Computed values

Crystal	Space group	System	Method	Result
orthorhombic AlPt2Sr2	Fdd2	-	DFT (r2SCAN)	N_4d(E_F) of Sr in states/(eV·Sr atom) 0.34; N_5d(E_F) of Pt in states/(eV·Pt atom) 0.19; N_3p(E_F) of Al in states/(eV·Al atom) 0.83
orthorhombic MnSc2C3	Pbam	-	DFT (r2SCAN)	EFG V_zz (Mn) -3.35 ×10²¹ V/m²; EFG asymmetry parameter η at the Mn site 0.54; Mn NQCC (absolute value) 26.7 MHz; highest Mn NQR frequency 7.63 MHz
hexagonal Hf6BSb2	P-62m	-	DFT (r2SCAN)	Sb NQCC (absolute value) 20.4 MHz; highest Sb NQR frequency 6.13 MHz
trigonal CeSrRbCl6	P-31c	-	r²SCAN+U	magnetisation μ_0M 0.035 T
rhombohedral ZnAu2Y	R-3m	-	DFT (r2SCAN)	Re ε_r at 633 nm wavelength -12; Im(ε) at 633 nm 11
monoclinic Au4Ag2Ba3	C2/m	-	DFT (r2SCAN)	ΔE_f -0.66 eV atom⁻¹
monoclinic C11H12N2O	P21	-	r²SCAN+rVV10	carbon 2p occupation number per atom 2.8; C 2p-band center vs. VBM (occupied states) -4.93 eV; hydrogen 1s occupation number per atom 0.7; H 1s-band center vs. VBM (occupied states) -5.50 eV; oxygen 2p occupation number per atom 4.6; O 2p-band center vs. VBM (occupied states) -3.35 eV
YSc5In4	P4/mmm	-	DFT (r2SCAN)	yttrium 4d occupation number per atom 2.3; band center ε_4d − E_F of occupied Y states -0.96 eV; scandium 3d occupation number per atom 1.8; band center ε_3d − E_F of occupied Sc states -1.33 eV; indium 5s occupation number per atom 1.2; band center ε_5s − E_F of occupied In states -5.93 eV
triclinic VIn2MgO6	P1	-	r²SCAN+U	m_h* at 23° from [1−11] 3.0 m0; m_h* at 12° from [111] 4.8 m0; m_h* at 15° from [10−1] 14 m0
orthorhombic BaB5O7F3	Cmc21	-	DFT (r2SCAN)	V/N 11.9 Å³/atom
CsKNp2O7	P4/mmm	-	DFT (r2SCAN)	Np-site μ_spin magnitude (incl. SOC) 0.90 μB
orthorhombic AuAgTe2	Immm	-	r²SCAN+rVV10	ρλ along the worst axis 31.4 ×10⁻¹⁶ Ω m²
CuPtS2	Pmna	-	hybrid DFT (HSE06)	calculated electronic band gap 0.00 eV
monoclinic CoYBa2O5	P21	-	r²SCAN+U	average volume of barium atoms by Bader partitioning 23.2 Å^3; average volume of yttrium atoms by Bader partitioning 12.7 Å^3; average volume of cobalt atoms by Bader partitioning 10.1 Å^3; average volume of oxygen atoms by Bader partitioning 15.7 Å^3
orthorhombic Cu6Ca3As5	Pmmn	-	DFT (r2SCAN)	copper 3d occupation number per atom 9.8; band center ε_3d − E_F of occupied Cu states -3.20 eV; arsenic 4s occupation number per atom 1.7; band center ε_4s − E_F of occupied As states -11.31 eV; arsenic 4p occupation number per atom 4.4; band center ε_4p − E_F of occupied As states -3.35 eV
rhombohedral MnTe6O13	R-3	-	r²SCAN+U	manganese 3d occupation number per atom 5.1; Mn 3d-band center vs. VBM (occupied states) -1.91 eV; tellurium 5s occupation number per atom 1.4; Te 5s-band center vs. VBM (occupied states) -8.98 eV; tellurium 5p occupation number per atom 1.9; Te 5p-band center vs. VBM (occupied states) -5.12 eV
tetragonal RhFeZr2	P4/mmm	-	DFT (r2SCAN)	N_4d(E_F) of Zr in states/(eV·Zr atom) 0.52; N_3d(E_F) of Fe in states/(eV·Fe atom) 0.40; N_4d(E_F) of Rh in states/(eV·Rh atom) 0.44
Sr3Rh2Zn	R-3c	-	DFT (r2SCAN)	width of the photon-energy range with hyperbolic dispersion 0.00 eV; mean interband ε″ (800–2500 nm) 15
Ni4SbAs	Imma	-	DFT (r2SCAN)	distance between the nearest nickel and arsenic atoms 2.29 angstrom; distance between the nearest nickel and antimony atoms 2.54 angstrom
monoclinic YSeS	P21/c	-	DFT (r2SCAN)	threshold photon energy ħω_ib for interband absorption 1.11 eV; solar absorptance of an opaque sample 60 %; light transmittance τ_v of a 10 nm layer 39 %; width of the photon-energy range with hyperbolic dispersion 0.04 eV; mean interband ε″ (800–2500 nm) 6.0
tetragonal CuRh2Hf3	P4/mmm	-	DFT (r2SCAN)	calculated electronic band gap 0.00 eV
orthorhombic SnGa4In2	Cmmm	119Sn Mössbauer resonance	DFT (r2SCAN)	Sn IS vs. CaSnO3 or SnO2 2.85 mm/s; quadrupole splitting ΔE_Q of Sn -0.31 mm/s; EFG V_zz (Sn) 3.61 ×10²¹ V/m²; EFG asymmetry parameter η at the Sn site 0.53
monoclinic La2Ca3N4	C2/m	-	DFT (r2SCAN)	11 component of the elastic stiffness tensor in Voigt notation 116 GPa; 12 component of the elastic stiffness tensor in Voigt notation 16.1 GPa; 13 component of the elastic stiffness tensor in Voigt notation 47.0 GPa; 22 component of the elastic stiffness tensor in Voigt notation 151 GPa; 23 component of the elastic stiffness tensor in Voigt notation 30.6 GPa; 33 component of the elastic stiffness tensor in Voigt notation 97.2 GPa
orthorhombic Zn5Rh3	Cmmm	-	DFT (r2SCAN)	Re ε_r at 633 nm wavelength -3.2; Im(ε) at 633 nm 21
monoclinic Fe6Mn6Zr	Cm	-	DFT (r2SCAN)	plasma frequency 2.52 eV; rms Fermi velocity ⟨v_F²⟩^(1/2) 2.53 ×10⁵ m/s; interconnect figure of merit ρλ 22.0 ×10⁻¹⁶ Ω m²; minimum unscreened plasma frequency 2.35 eV; largest intraband plasma frequency 2.70 eV; product of bulk resistivity and mean free path (ρ_0λ) along the optimal axis 19.9 ×10⁻¹⁶ Ω m²
cubic Ni7Fe	Fm-3m	-	DFT (r2SCAN)	CIE 1976 lightness 86; a* (CIELAB colour) 0.00; CIELAB yellow-blue coordinate b* 4; C*_ab 4
tetragonal Rh2NiZr	P4/mmm	-	DFT (r2SCAN)	imaginary part of the interband dielectric function at 0.5 eV 22; imaginary part of the interband dielectric function at 0.75 eV 35; imaginary part of the interband dielectric function at 1 eV 37; imaginary part of the interband dielectric function at 1.25 eV 35; imaginary part of the interband dielectric function at 1.5 eV 22; imaginary part of the interband dielectric function at 2 eV 20
tetragonal TiAgLaO4	P4/nmm	-	r²SCAN shifted to the HSE06 gap	long-wavelength refractive index 2.20; electronic contribution to the dielectric constant 4.85; real refractive index (589 nm) 2.27; optical birefringence (λ → ∞) 0.073; birefringence value (Δn) at λ = 589 nm 0.079; Abbe value 22
rhombohedral AlIn2Pd4Ca	R-3m	-	DFT (r2SCAN)	mean Bader charge on calcium atoms 1.39 e; mean Bader charge on palladium atoms -0.98 e; mean Bader charge on indium atoms 0.42 e; mean Bader charge on aluminum atoms 1.70 e
triclinic C12H18Cl2N2O2	P-1	-	r²SCAN+rVV10	m_h at 18° to the (001) plane normal 12 m0; m_h* at 14° from [110] 20 m0
tetragonal Ru4CoZr5	P4/mmm	-	DFT (r2SCAN)	zirconium 4d occupation number per atom 2.9; band center ε_4d − E_F of occupied Zr states -2.73 eV; cobalt 3d occupation number per atom 7.7; band center ε_3d − E_F of occupied Co states -2.36 eV; ruthenium 4d occupation number per atom 7.4; band center ε_4d − E_F of occupied Ru states -2.70 eV
rhombohedral WTl6O12	R-3	-	r²SCAN shifted to the HSE06 gap	calculated excess of the optical onset over the energy gap 0.44 eV; optical absorption edge at 10 μm⁻¹ (direct transitions only) 2.91 eV; coefficient of direct absorption for 589 nm light 2.1 per μm; ideal solar conversion efficiency of a 0.5 micron thick PV cell without phonon-assisted absorption 19.8 %